Computed values

compound; symmetry; case; method; energy above rivals once emptied of K [meV per atom]
KCuAsO4; Cc; element: K; r2SCAN; 117